a mean-field microkinetic model on optB88-vdW//rev-vdW-DF2 (worse than guessing on published processes) run on Mo thermal ALD on Mo(321) with MoCl₄ as the precursor and H₂ as the co-reactant, doses: 10 Pa for 2 s then 100 Pa for 10 s, with 5 s purges (remark: this model missed its lab check; depends on steps whose barriers are unknown; every site acts as a step edge in the model; no growth of Mo, with solid MoCl2 favoured; that may be false, as this functional puts deposition too far uphill) finished: net growth per cycle (GPC) of Mo at 100 °C = 0.00 atoms/nm², net growth per cycle (GPC) of Mo at 200 °C = 0.00 atoms/nm²
a mean-field microkinetic model on optB88-vdW//rev-vdW-DF2 (worse than guessing on published processes) run on MoSi₂ grown by thermal ALD on Si-terminated tetragonal MoSi₂(112) with sequential doses of Mo((CH₃)₃CN)2(N(CH₃)₂)2 and then SiH₃N(CH₃)₂, doses: 10 Pa for 2 s then 100 Pa for 10 s, with 5 s purges (remark: this model missed its lab check; growth from the precursor alone may be false; the model has no sink for the precursor's carbon, so any that stays limits growth; saturation is unsure, as dense layers rebuild the surface; self-limited growth, off the film's composition, with solid Si3N4 favoured) finished: net growth per cycle (GPC) of Mo at 400 °C = 5.1 atoms/nm², net growth per cycle (GPC) of Si at 400 °C = 0.16 atoms/nm²
a mean-field microkinetic model on r2SCAN+rVV10//rev-vdW-DF2 (worse than guessing on published processes) run on thermal ALD of Mo3Si on Si-terminated Mo3Si(110) from MoO2Br2, then SiH4, doses: 10 Pa for 2 s then 100 Pa for 10 s, with 5 s purges (remark: this model missed its lab check; some by-products' volatility is assumed; saturation is unsure, as dense layers rebuild the surface; no growth of Mo3Si, with solid SiO2 favoured; that may be false, as this functional puts deposition too far uphill; not yet steady) finished: net growth per cycle (GPC) of Mo at 100 °C = 0.00 atoms/nm², net growth per cycle (GPC) of Si at 100 °C = 0.0078 atoms/nm²